DFT results

DFT-PBEsol predicts that orthorhombic TeSe2 in Fdd2, No. 43 has a mass density of 5.907 g cm⁻³, an average nearest-neighbor distance ⟨d_NN⟩ of 2.629 Å, a lattice constant a of 11.02 Å, a unit-cell parameter b of 14.03 Å, a cell length c of 4.155 Å and an average distance from the Se site to its 2 nearest neighbors of 2.713 Å.

SevenNet-0 (machine-learned potential) predicts that Bi6WO12 in R-3 has an elastic stiffness constant C44 of 25.98 GPa, a ν_H of 0.325, a polycrystalline P-wave velocity of 3.470 km/s, a v_t (polycrystal) of 1.765 km/s and a Debye characteristic temperature from elastic data of 234.6 K.

PET-OMat-S (machine-learned potential) gives Sn4PbS2Se3 in Imm2 (remark: doubtful: the cell and its end members may not have kept one structure) a mixing enthalpy with respect to Immm Pb5S2Se3 and Immm Sn5S2Se3 of 0.288 meV/atom.

DFT-PBEsol predicts that Cd5ZnTe4Se2 in Cm has a bulk modulus K of 45 GPa.

DFT-PBEsol predicts that rhombohedral Zr2Ir3Cd2 in R-3m, No. 166 has a DOS near E_F (about ±0.2 eV) of 0.501 states/eV per atom.

r2SCAN+rVV10 gives orthorhombic Zn2In in Pmmn, No. 59 (remark: doubtful: it includes the strain energy of another functional's geometry) a ΔE_f of 0.14 eV/atom.

DFT (LDA) gives 2H-MoTe2 in P63/mmc, No. 194 (biaxial ε_∥ = -1%, (0001) plane) a theoretical electronic band gap of 0.78 eV. Experimentally, MoTe2 (P63/mmc) has a band gap of 1.04 eV (unstrained, layered flake in photodetector).

DFT-HSE06 gives orthorhombic La2AuAg3 in Pmm2, No. 25 (under an applied pressure of 1 GPa) an atomic volume of 24.6 Å³/atom.

LC-ωPBE gives orthorhombic Mg3ZnO4 in Pmm2, No. 25 (under an applied pressure of 8 GPa) a theoretical electronic band gap of 8.96 eV.

optB88-vdW gives tetragonal Hf5Au in P4/mmm, No. 123 a DOS near E_F (about ±0.2 eV) of 1.063 states/eV per atom.

DFT-r2SCAN predicts that monoclinic Zn5S3Te2 in C2, No. 5 has a theoretical lowest direct band-gap energy E_dir of 2.035 eV.

DFT-PBEsol predicts that cubic Li3SbO4 in P-43n, No. 218 (remark: doubtful) has a m_h* (harmonic average over directions) of 1.622 mₑ.

HSE12 predicts that β-MoGe2 (applied [001]–[100] shear of +3%) has a theoretical electronic band gap of 0.00 eV. Measurements on unstrained MoGe2 (phase not stated) find a band gap of 0 eV (metallic, no gap).

OFR2 gives monoclinic TiSnSe4 in C2/m, No. 12 (remark: doubtful: it includes the strain energy of another functional's geometry) a ΔE_f of -0.73 eV/atom.

B3LYP gives MgCd3Hg2S6 in P3m1 a min. optical phonon freq. at Γ (imag. as negative) of 23.79 cm-1.

DFT-HSE06 predicts that rhombohedral RhAl4 in R-3m, No. 166 has a theoretical electronic band gap of 0.00 eV.